When SiGeP2O (space group P21) (+0.5% biaxial strain in the (010) plane) is calculated with r²SCAN, the lattice constant a is 6.001 Å, the cell length b is 5.937 Å, the c-axis length is 6.076 Å, the density ρ is 3.067 g cm⁻³, the average nearest-neighbor distance ⟨dNN⟩ is 1.918 Å and the shortest Ge–neighbor distance in the first coordination shell is 1.828 Å.

When orthorhombic Na2CoMnF7 (space group Imma) is calculated with PBE+U, the lattice constant a is 7.664 Å, the cell length b is 10.32 Å and the c-axis length is 7.433 Å.

When In5N2As3 (space group C2) (-1.5% biaxial strain in the (001) plane) is calculated with GGA-PBEsol, the lattice constant a is 12.19 Å, the cell length b is 5.560 Å, the c-axis length is 8.761 Å, the density ρ is 6.289 g cm⁻³, the average nearest-neighbor distance ⟨dNN⟩ is 2.306 Å and the shortest As–neighbor distance in the first coordination shell is 2.596 Å.

When vanadium(IV) oxide(R) is calculated with GGA-PBE, the lattice constant a is 4.587 Å, the c-axis length is 2.844 Å, the density ρ is 4.603 g cm⁻³ and the average nearest-neighbor distance ⟨dNN⟩ is 1.926 Å. In experiments on it, a = 4.55, c = 2.87 Å (rutile type) and the density is 4.67 g/cm³ (rutile).

We ran GGA-PBEsol on theta-TaN (space group P-6m2) and found that its lattice constant a is 2.924 Å, its c-axis length is 2.871 Å, its density ρ is 15.23 g cm⁻³, its average nearest-neighbor distance ⟨dNN⟩ is 2.216 Å, its shortest N–neighbor distance in the first coordination shell is 2.216 Å and its distance from N to its farthest first-shell neighbor is 2.216 Å. Experimentally, TaN (P-6m2) has a = 2.933, c = 2.864 Å (WC type, formed under pressure). Experimentally, TaN (phase not stated) has a density of 13.7 g/cm³ (bulk).

We ran GGA-PBEsol on trigonal ordered Ga0.75Al0.25N (space group P3m1) and found that its lattice constant a is 3.164 Å, its c-axis length is 10.28 Å, its density ρ is 5.445 g cm⁻³, its average nearest-neighbor distance ⟨dNN⟩ is 1.924 Å, its shortest Al–neighbor distance in the first coordination shell is 1.896 Å and its distance from Al to its farthest first-shell neighbor is 1.915 Å.

When hexagonal In4O4SeS (space group P-6m2) is calculated with r²SCAN, the lattice constant a is 3.670 Å, the c-axis length is 13.17 Å, the density ρ is 6.857 g cm⁻³, the average nearest-neighbor distance ⟨dNN⟩ is 2.319 Å, the shortest In–neighbor distance in the first coordination shell is 2.192 Å and the distance from In to its farthest first-shell neighbor is 2.277 Å.

When a two-dimensional crystal of FeBr2 (iron dibromide) is calculated with GGA-PBEsol, the lattice constant a is 3.634 Å, the average nearest-neighbor distance ⟨dNN⟩ is 2.578 Å and the thickness d from the bottommost to the topmost atom is 2.997 Å.